In2GaAlN4 (P3m1, #156)
functional: PBE
E_form: -0.29 eV/atom

GaAlGeO5 (Pc, #7)
functional: PBE
volume: 12.3 A^3/atom